melt-quenched amorphous 84HfO$_{2}$·6.4Al$_{2}$O$_{3}$·9.6SiO$_{2}$ by r2SCAN+rVV10 (remark: a learned potential made the glass) -> density 8.300 g/cm³, Young's modulus 147 GPa, mean coordination of the cations 5.97, mean bond length 2.054 Å, formation energy -3.59 eV/atom
melt-quenched amorphous 85.9SnO$_{2}$·4.3Al$_{2}$O$_{3}$·4.3Ga$_{2}$O$_{3}$·5.4ZnO by r2SCAN+rVV10 (remark: a learned potential made the glass) -> density 6.224 g/cm³, Young's modulus 126 GPa, mean coordination of the cations 5.63, mean bond length 2.039 Å, formation energy -1.85 eV/atom
a-Fe$_{54}$Co$_{28}$B$_{12}$P$_{6}$ by r2SCAN meta-GGA (remark: a learned potential made the glass) -> density 7.615 g/cm³, mean coordination 12.3, mean bond length 2.491 Å, formation energy -0.0197 eV/atom
melt-quenched amorphous Si$_{0.92}$B$_{0.08}$O$_{0.28}$N$_{1.12}$ by r2SCAN+rVV10 (remark: a learned potential made the glass) -> density 2.880 g/cm³, Young's modulus 214 GPa, mean coordination of the cations 3.95, mean bond length 1.708 Å, formation energy -1.36 eV/atom
amorphous Zr17Te83 oxide by r2SCAN+rVV10 (remark: a learned potential made the glass) -> density 5.436 g/cm³, Young's modulus 50.3 GPa, mean coordination of the cations 4.44, mean bond length 1.998 Å, formation energy -1.53 eV/atom
a-Co$_{81}$W$_{5}$B$_{14}$ by r2SCAN meta-GGA (remark: a learned potential made the glass) -> density 9.367 g/cm³, mean coordination 12.3, mean bond length 2.446 Å, formation energy 0.0876 eV/atom
melt-quenched amorphous Sn$_{14}$Ge$_{29}$Se$_{57}$ by r2SCAN+rVV10 (remark: a learned potential made the glass) -> density 4.887 g/cm³, Young's modulus 23.5 GPa, mean coordination 2.80, mean bond length 2.530 Å, formation energy -0.240 eV/atom
melt-quenched amorphous Ga$_{19}$Ge$_{44}$Te$_{37}$ by r2SCAN+rVV10 (remark: a learned potential made the glass) -> density 5.380 g/cm³, Young's modulus 44.2 GPa, mean coordination 3.44, mean bond length 2.596 Å, formation energy -0.0291 eV/atom